DFT results

compound & space group & case & theory & remark & result \\
\hline
Bi1 Fr1 N2 & Fd$\bar{3}$m & - & PET-MAD-S 1.6 (machine-learned potential) & - & lowest zone-centre optic mode frequency (negative when imaginary) -239.1 cm^-1 \\
As2 Bi1 H3 Sr3 Zn3 & R3 & under 2.5 GPa & hybrid DFT (HSE06) & without LO-TO splitting & highest Γ-point phonon frequency 1257 cm^-1 \\
Nb1 Sn1 Ti2 & P4/mmm & - & RPA@r2SCAN & - & enthalpy of formation -0.31 eV/atom \\
Ga1 Ir1 Sr1 Ti1 & F$\bar{4}$3m & - & DFT (PBEsol) & - & enthalpy of formation -0.14 eV/atom \\
rock-salt InAs & Fm-3m & on the lattice of InP & DFT (LDA) & - & N(E) within ~0.2 eV of E$_F$ 0.470 states/eV per atom; mean magnitude of the group velocity on the Fermi surface 9.485 10⁵ m/s \\
As2 B1 In2 Sb1 & Imm2 & - & PET-OMat-S+D3(BJ) (machine-learned potential) & - & V/N 24.4 A^3/atom \\
Al1 Ga2 Ir2 Ni1 Ti3 & Amm2 & - & hybrid DFT (HSE06) & - & N(E) within ~0.2 eV of E$_F$ 0.098 states/eV per atom \\
Ag1 Ga1 Ti2 & Fm$\bar{3}$m & - & N12-SX & - & calculated bandgap energy 0.00 eV \\